First-principles data

La2CoNiCu2Si4 in P4mm was studied in WC (remark: doubtful), where its DOS near EF (about ±0.2 eV) equals 0.547 states/eV per atom.

WAs2 in C2/m (+1.2% biaxial strain in the (100) plane) was studied in DFT-LDA, where its DOS near EF (about ±0.2 eV) equals 0.370 states/eV per atom, its strain energy per atom equals 4.125 meV/atom and its half-trace of the in-plane stress tensor (compression negative) equals 3.420 GPa.

tetragonal Zn3Cr4Hf in P4/mmm, no. 123 (on the lattice of HfCr4Al3) was studied in DFT (PBEsol), where its DOS near EF (about ±0.2 eV) equals 0.925 states/eV per atom, its electron spin polarization in an energy window around EF equals -15.37 %, its isotropic shear modulus μ (Hill approximation) equals 67.28 GPa, its aggregate Young's modulus Y (VRH) equals 169.3 GPa, its elastic tensor component C11 equals 180.8 GPa and its elastic tensor component C12 equals 97.59 GPa.

tetragonal CuThSbO in P4/nmm, no. 129 was studied in LAK, where its DOS near EF (about ±0.2 eV) equals 0.043 states/eV per atom.